Simulation summary

Calculations on Ce substituting for La in BaLa2ZnS5 (#140) (1 out of 8) with GGA-PBEsol yield a substitutional energy of 0.73 eV. Calculations on Sn substituting for V in V2NAs (P63/mmc) (1 in 16) with DFT-LDA (remark: doubtful: it includes the strain energy of another functional's geometry) yield a substitutional energy of 5.84 eV. Calculations on Al substituting for Mg in MgRhCo2C (#47) (1 out of 6) with N12 (remark: doubtful: it includes the strain energy of another functional's geometry) yield a substitutional energy of -0.74 eV. With r2SCAN+rVV10, we obtain for Te substituting for S (site 4 of 4) in W2SnS4Se2 (#1) (1 out of 16) a substitutional energy of 0.93 eV. With MS-B86bl, we obtain for Ta substituting for Hf (13-fold site) in Hf3Te2 (#139) (1 out of 15) (remark: doubtful: it includes the strain energy of another functional's geometry) a substitutional energy of 0.84 eV. Calculations on Au substituting for Ag in Heusler ScAg2In (1 out of 16) with DFT-LDA (remark: doubtful: it includes the strain energy of another functional's geometry) yield a substitutional energy of -0.64 eV. With HSE06 hybrid DFT, we obtain for Au substituting for Cu in a sheet of Cu2CrS4 (1 in 8) a substitutional energy of 1.07 eV. Calculations on Li substituting for Cu in AgCuIn4 (#69) (1 out of 4) with MACE-MPA-0 (machine-learned potential) yield a substitutional energy of -0.53 eV. Calculations on Ga substituting for Zn in Ti2PdZn (#216) (1 out of 8) with r2SCAN+D3(BJ) yield a substitutional energy of -0.77 eV. With r2SCAN+rVV10, we obtain for Mn substituting for V in VW2 (I4/mmm) (1 in 9) a substitutional energy of 0.78 eV. Calculations on B substituting for N (next to 1 Hf and 5 Ti) in ordered Hf0.25Ti0.75N (#139) (1 out of 16) with OFR2 (remark: doubtful: it includes the strain energy of another functional's geometry) yield a substitutional energy of 2.47 eV. Calculations on Al substituting for Ge in Sr2Cu3Ga4Ge (#115) (1 out of 4) with MACE-MPA-0 (machine-learned potential) yield a substitutional energy of -0.13 eV. Calculations on Na substituting for Ba (site 2 of 2) in Ba2ZnO3 (#15) (1 out of 8) with rVV10 (remark: doubtful: it includes the strain energy of another functional's geometry) yield a substitutional energy of 3.90 eV. With SOGGA11, we obtain for Cd substituting for Zr (15-fold site) in D88 Zr5Si3 (1 out of 20) (remark: doubtful: it includes the strain energy of another functional's geometry) a substitutional energy of 1.72 eV. Calculations on Fe substituting for Si in trimanganese silicide (#225) (1 out of 8) with PET-OMat-S (machine-learned potential) yield a substitutional energy of 2.01 eV. Calculations on Zn substituting for Al in MnFe2Al (#139) (1 out of 8) with optPBE-vdW (remark: doubtful: it includes the strain energy of another functional's geometry) yield a substitutional energy of 1.61 eV.